Simulation summary

* reaction Ir(EtCp)(cod)* → Ir(cyclo[CH2CH2CHCHCH2CHCHCH])(EtCp)* + H* on Ir(100), cod: 1,5-cyclooctadiene: harmonic transition-state theory on RPBE//rev-vdW-DF2 (remark: an adsorbate's ring lies on the surface, and has nearly left its metal) log10 of the backward rate constant in s⁻¹ (300 °C, per site at unit coverages) -6.3
* the reaction MoCpCl2* → MoCpCl* + Cl* on Mo(110): harmonic transition-state theory on optB88-vdW//rev-vdW-DF2 (remark: the same calculation in rev-vdW-DF2 missed its lab check on barriers; an adsorbate's ring lies on the surface, and has nearly left its metal; the saddle has no imaginary mode on a rigid slab; the saddle is mainly another motion than the bond's breaking) log10 of the backward rate constant in s⁻¹ (300 °C, per site at unit coverages) 4.3
* the reaction SiH3CH3* → SiH2CH3* + H* on Si-terminated IrSi(011) (axes b < a < c) precovered with 5.1 F per nm², 1.57 nm² cell: harmonic transition-state theory on r2SCAN+rVV10//rev-vdW-DF2 (remark: the same calculation in rev-vdW-DF2 missed its lab check on clean surfaces' barriers) log10 of the backward rate constant in s⁻¹ (300 °C, per site at unit coverages) -4.1
* the reaction Mo(NH3)I4* → Mo(NH2)I4* + H* on Mo/N-terminated β-Mo2N(001): harmonic transition-state theory on optB88-vdW//rev-vdW-DF2 (remark: the same calculation in rev-vdW-DF2 missed its lab check on barriers; close to its periodic image, so may depend on the cell's size; only an estimate, as no saddle converged; a reactant or product has no intact minimum) log10 of the backward rate constant in s⁻¹ (300 °C, per site at unit coverages) -2.4